DFT results

tetragonal barium tungsten oxide, initial symmetry C2/c by DFT-HSE06 (remark: doubtful: a label or description may not fit the structure that was computed) => calculated Eg (direct) 6.263 eV, relative energy E_rel (reference: I41/a structure) 0.000 meV/atom